Computed values

Sc$_2$TiPt$_3$ in P$\bar{3}$m1 by GGA-PBEsol -> net magnetic moment 0.00 μB/atom
Sr2Au3Ge5 in Ibam by GGA-PBE -> net magnetic moment 0.00 μB/atom